Calculated properties

r2SCAN+rVV10//rev-vdW-DF2 gives the reaction Ti(N(CH3)2)3(Cp)* → Ti(cyclo[CCHCHCHCH])(N(CH3)2)3* + H* on Si-terminated C54-TiSi2(111) precovered with 8.8 Cl per nm² (1.82 nm² cell) (remark: the same calculation in rev-vdW-DF2 missed its lab check on clean surfaces' barriers; the surface itself rearranges; counts from the reactant's rearranged layer; the top may be too high, as its layer is in a higher form than the reactant's; may include a further rebuilding of the surface) a transition-state energy relative to the gas-phase reactant of 2.14 eV.

PBEsol ΔSCF on r2SCAN geometries gives a Ti atom (bonded to 1 H at 2.03 Å, 2 C at 2.10 to 2.11 Å and 2 Al at 2.80 to 2.96 Å; bonded to the added H; 4.1 Å into the electrode from the electrode's other outer plane) at interstitial H (4.1 Å into the electrode from the electrode's outer plane) in a stack of Ti<sub>3</sub>AlC(001)/m-HfO<sub>2</sub>(001)/Ti<sub>3</sub>AlC(001) stack (remark: atoms' shifts narrowly missed their lab check; one small model of the interface; the stack's own moments are left out) a Ti 2p core-level shift relative to the same atom in the defect-free structure of -0.02 eV, a contribution of initial-state effects to the titanium 2p XPS shift compared with the same atom without the defect of -0.01 eV and a final-state (screening) contribution to the Ti 2p binding energy shift relative to the same atom in the defect-free structure of -0.01 eV.